Computed values

- CaTcF6 [R-3]: WC total energy with respect to the P312 structure 30.44 meV atom⁻¹